Computed values

[TASK on r²SCAN+rVV10 geometries] a shorted capacitor of polar (Pca21) Hf0.5Zr0.5O2 (001) between Mo(110) electrodes, 8 cation planes thick, ordered alloy, bcc Mo strained to fit the film, abrupt single-domain model, polarization counted from cubic fluorite, with Al in place of the metal of the electrode's first plane at its top interface, at the bottom electrode (remark: the same calculation in r2SCAN+rVV10 missed its lab check; an electrode reconstructed; includes any change in the interface's bonding): Φn(P away from electrode) − Φn(P toward electrode) = -0.05 eV
[TASK on r²SCAN+rVV10 geometries] ferroelectric o-phase (Pca21) Hf0.5Zr0.5O2 (001) layer between two grounded N-terminated TiN (111) contacts, 8 cation planes thick, ordered alloy, rock-salt TiN strained to fit the film, abrupt single-domain model, polarization counted from cubic fluorite, with 1/2 O added for each outermost cation at its top interface, at the bottom electrode (remark: the same calculation in r2SCAN+rVV10 missed its lab check; an electrode reconstructed; includes any change in the interface's bonding): Φn(P away from electrode) − Φn(P toward electrode) = -2.29 eV
[PBEsol on r²SCAN+rVV10 geometries] ferroelectric o-phase (Pca21) ZrO2 (001) layer between two grounded Ti-terminated TiN (111) contacts, 8 cation planes thick, rock-salt TiN strained to fit the film, abrupt single-domain model, polarization counted from cubic fluorite, with 1 O removed for each outermost cation at its top interface, at the top electrode (remark: the same calculation in r2SCAN+rVV10 missed its lab check; a band edge is near the Fermi level in r2SCAN+rVV10, so carriers may spill into the film; electrons in the film probably pin an interface's barrier; includes any change in the interface's bonding): Φn(P away from electrode) − Φn(P toward electrode) = 0.77 eV